Computed values

[r2SCAN meta-GGA] amorphous ternary oxide containing indium and gallium in a mole ratio of 1 to 1, Ga atom (bonded to 4 O; to 5 O without the defect; 3.98 Å from the defect) at an O vacancy holding one H (charge +1; as H on metal; the missing O was bonded to 2 In and 2 Ga; nearest metals In at 2.2 Å, Ga at 2.4 Å, Ga at 2.4 Å, In at 2.8 Å and Ga at 3.4 Å) (remark: such values missed their lab check; a learned potential made the glass): ⁷¹Ga quadrupole coupling constant (C_Q) = -23.6 MHz, EFG asymmetry parameter η = 0.40
[r2SCAN meta-GGA] amorphous Ga-Zn oxide (Ga:Zn = 2:1), Ga atom (neighbours O at 1.81, 1.83 and 1.84 Å; nearest metal Ga at 2.88 Å; 1.81 Å from the defect) at an O vacancy (charge +1; the missing O was bonded to 2 Ga and 1 Zn; nearest metals Ga at 1.4 Å, Ga at 1.8 Å, Zn at 2.6 Å, Ga at 3.5 Å and Zn at 3.6 Å) (remark: a learned potential made the glass; this form is never the stable one in HSE06): site-projected s spin magnetisation (PAW sphere) = 0.048 electrons, l = 1 projected spin population in the atom's PAW augmentation sphere = 0.075 electrons, nd↑ − nd↓ in the atom's PAW sphere = 0.015 electrons
[r2SCAN meta-GGA] HfO2:Al (Pca2₁, 12.5% cation-site substitution, 3.12% of O sites vacant for charge balance), stress-free, one quasi-random Hf28Al4O62 cell, lowest unconstrained path found for polarization reversal in 32 formula units (remark: not checked against measurements; a more distorted form of the stress-free polar phase is lower): ferroelectric switching barrier = 80.1 meV per formula unit
[r2SCAN+rVV10] pseudomorphic Ru film on V(110), 3 monolayers (remark: the slab's magnetism may be an artefact): work function (WF) = 5.11 eV, shortest distance between the first layer and substrate V atoms = 2.53 Å, q_Bader per atom (first layer) = -0.42 e, magnitude of the Hirshfeld spin moment per top-layer atom = 0.00 μ_B, top-layer εd relative to EF = -1.72 eV
[r2SCAN meta-GGA] amorphous multicomponent oxide with In, Ga and Zn cations in a mole ratio of 2:1:1, In atom (bonded to 5 O; 2.87 Å from the defect) at interstitial H (charge +1; as a hydroxyl; nearest metals Zn at 2.5 Å, In at 2.6 Å, In at 2.7 Å, In at 2.9 Å and In at 3.2 Å) (remark: such values missed their lab check, which had only other elements; a learned potential made the glass): ¹¹⁵In quadrupole coupling C_Q (eQV_zz/h) = -180 MHz, EFG asymmetry parameter η = 0.61
[PBEsol on r2SCAN+rVV10 geometries] perovskite SrTiO3 supercell of 8 formula units with 1 Sr vacancy and 1 O vacancy, lowest arrangement found, stress-free, space group Cm, pseudocubic axes a ≤ b ≤ c (remark: not checked against measurements): mean Born effective charge Z*aa of O = -3.12 e, mean Born charge of oxygen in the b direction = -3.12 e, mean cc component of the Born effective charge tensor of O = -3.01 e
[rev-vdW-DF2//r2SCAN+rVV10] trisilylamine adsorbed on bare Si0.5Ge0.5(100), with buckled dimers (p(2×2)), coverage 0.82 per nm², reacted: split into SiH3 (on Ge) and Si2NH6 (on Si), 1 Si-N bond opened (remark: the same calculation in r2SCAN+rVV10 missed its lab check; one random arrangement of the alloy; other products may be lower): reactive chemisorption energy, gas-phase reference (negative = exothermic) = -1.76 eV
[PBEsol on r2SCAN+rVV10 geometries] a shorted capacitor of polar (Pca21) Hf0.5Zr0.5O2 (001) between Ti-ended TiN(111) electrodes, 8 cation planes thick, ordered alloy, rock-salt TiN strained to fit the film, abrupt single-domain model, polarization counted from cubic fluorite, polarized from bottom to top, with one O vacancy between cation planes 7 and 8 from the bottom, on a site that is threefold in the bulk, one per 79 Å², neutral cell (remark: not checked against measurements; the film became distorted at an interface): energy of vacancy formation (uncorrected, O2 reservoir at 0 K) = 5.54 eV
[B3LYP-D4/C-PCM with 12 explicit outer waters] [Ce(C6H4O2)(OH)(H2O)4] (solvent: water), pentagonal bipyramidal, doublet, ligand bound by 2 phenolic O; ligand, in any protonation state: catecholate: mean bond length from Ce to the ligand's phenolic O = 2.450 Å, Ce–O(H) bond length (avg.) = 2.370 Å, mean Ce–O(H2O) bond length = 2.632 Å, number of solute–outer water hydrogen bonds with the solute as donor = 7, hydrogen-bond number NHB (donor: outer waters, acceptor: solute) = 9
[r2SCAN meta-GGA] quartz (O2Si) (P3221, No. 154), point defect Cr_Si, net spin 1 μB at charge +1 and 2 μB at charge 0 (remark: such barriers missed their lab check, and real ones can be far lower): Marcus hole-capture barrier, q = 0 = 0.01 eV
[ωB97M-V/SMD//B3LYP-D4 with no outer waters] [Ni(CH5N)(H2O)5]2+ cation in aqueous media, octahedral, triplet, ligand bound by 1 amine N; ligand, in any protonation state: methylamine: Ni–ligand Wiberg bond order (amine N donor) = 0.26, smallest WBI between Ni and a coordinated water molecule = 0.15, maximum nickel–water bond order (Wiberg) = 0.16
[HSE06 on r2SCAN+rVV10 geometries] the 180° domain wall on (21-30) in wurtzite BeO, an IDB* with a kink every 2½ cells, whose step moves those kinks, at +4% biaxial strain across the polar axis (remark: not checked against measurements; small changes of the gap are unreliable): calculated E_gap (of a single domain, on the supercell's k-mesh) = 8.78 eV, calculated E_gap (with the walls, on the supercell's k-mesh) = 8.70 eV, upward shift of the valence band top from its single-domain position = 0.05 eV, ΔE_CBM (vs. single domain) = -0.03 eV